Zr₃NiIrPtAl₃ (space group P-6)
functional: DFT-r2SCAN
electrons per atom (filled shells, Pt 5d): 8.9
band centre from the Fermi level (filled shells, Pt 5d): -4.04 eV
electrons per atom (filled shells, Al 3p): 2.4
band centre from the Fermi level (filled shells, Al 3p): -3.06 eV